Q: What does r2SCAN give for an O atom (bonded to 2 In and 1 Ga; 3.67 Å from the defect) at interstitial H (charge -1; as a hydroxyl; nearest metals Zn at 2.1 Å, Zn at 2.3 Å, Ga at 2.3 Å, In at 2.7 Å and In at 3.0 Å) in amorphous In-Ga-Zn oxide (In:Ga:Zn = 2:1:1) (remark: not checked against measurements; a learned potential made the glass; it may ionize in a larger cell; metals trap two of the electrons, and in HSE06 such forms are almost never as stable as charge +1; without the cell's charged background, about 0.2 eV higher per unit of positive charge; with the core hole its sign may differ)?
A: The initial-state O 1s core-level binding energy shift relative to the O average in the defect-free film is -0.48 eV and the O 1s binding energy shift in the initial-state approximation, relative to the same atom without the defect is -0.11 eV.